Simulation summary

Calculations on a substitutional O impurity at the As site (O_As) in ordered Mg0.5Zn0.5SnAs2 [I-4] with r2SCAN+rVV10 with HSE06 band edges (remark: further charges may be stable) yield a (+/−) charge transition level above the VBM of 0.57 eV and a (+/−) charge transition level below the CBM of 0.40 eV. With r²SCAN, we obtain for TiSnO4 [Cmmm] an energy above hull (E_hull) of 25 meV atom⁻¹, an E_coh per atom of 5.79 eV per atom, a crystallographic density Dx of 5.67 g/cm³ and an E_form (SOC) of -2.569 eV per atom. With HSE, we obtain for molybdenum diselenide [P6_3/mmc] a calculated monolayer bandgap Eg of 1.91 eV. Calculations on S vacancy in CoSbS3 [Pnma] (site 4c at 0.28 0.25 0.21) with HSE (remark: further charges may be stable) yield a (0/−) charge transition level above the VBM of 0.56 eV and a (0/−) charge transition level below the CBM of 0.49 eV. Calculations on the (20-1) surface plane of AgCoTe4 [C2/m] (terminated by half a layer of Ag over Te) with r2SCAN+rVV10 yield a surface formation energy of 0.74 J m⁻². Measurements on ZnO (P63mc) find a defect level below the conduction band of 53 meV (for Al, donor, two-electron satellite photoluminescence). Calculations on a substitutional Al impurity at the Zn site (Al_Zn) in wurtzite zinc oxide [P6_3mc] with r2SCAN with HSE06 band edges (remark: further charges may be stable) yield a (+/0) charge transition level below the CBM of 0.03 eV. Calculations on the (0001) surface plane of MgSb4Te7 [P-3m1] (terminated by Te over Sb, Te and Sb, from the bulk band edges) with HSE yield a VBM depth below vacuum of 4.72 eV. With HSE, we obtain for a substitutional Hf impurity at the Al site neighboring a substitutional Ga impurity at the Al site (Hf_Al–Ga_Al) in theta-alumina [C2/m] a metastable (+/0) charge transition level above the VBM of 5.57 eV, a metastable (+/0) charge transition level below the CBM of 1.00 eV, a metastable (0/−) charge transition level above the VBM of 5.15 eV and a metastable (0/−) charge transition level below the CBM of 1.42 eV. Calculations on a substitutional Mg impurity at the Y site (Mg_Y) in Y4Ti3GeO14 [R-3m] (lattice site 3a (0 0 0), growth environment most favourable for its incorporation) with r2SCAN with HSE06 band edges yield a formation energy with the Fermi level at midgap of 0.21 eV. With HSE, we obtain for the (100) surface of Zn4SeS3 [P-43m] (ending in half a plane of Zn over 2 S, from the bulk band edges) a VBM depth below vacuum of 6.17 eV. Calculations on the (101) surface plane of Ba2AgTeO6 [I4/m] (terminated by Ag over O, from the bulk band edges) with HSE yield a VBM depth below vacuum of 4.93 eV. With r2SCAN with HSE06 band edges, we obtain for a substitutional Ni impurity at the Zn site (Ni_Zn) in defect chalcopyrite zinc aluminum selenide (at the chemical potential limit most favorable to the defect) an E_f(q = +2, EF = E_VBM) of 0.27 eV, an E_f(q = +1, EF = E_VBM) of -0.21 eV, an E_f(q = 0, EF = E_VBM) of 0.25 eV, an E_f(q = -1, EF = E_VBM) of 2.39 eV and an E_f(q = -2, EF = E_VBM) of 5.98 eV. With r²SCAN, we obtain for the (01-12) surface plane of 3R-YCuO2 (terminated by O over YCu) a position of filled surface states above the valence band edge of 0.14 eV and a mean in-plane tensile surface stress of 0.3 N/m. Calculations on the (110) surface of anti-Ruddlesden-Popper Sr4P2O [I4/mmm] (ending in half a plane of Sr over Sr2P2O, from the bulk band edges) with r2SCAN+rVV10 yield an electron affinity (EA) of 0.70 eV. Calculations on the (001) surface plane of BaWS4 [P2_1/c] (terminated by S over S and S) with r2SCAN+rVV10 yield an outward displacement of the outermost S atoms relative to the slab centre of -0.10 angstrom. With r2SCAN+rVV10, we obtain for HfVSe4 [C2/m] a calculated monolayer bandgap Eg of 0.00 eV.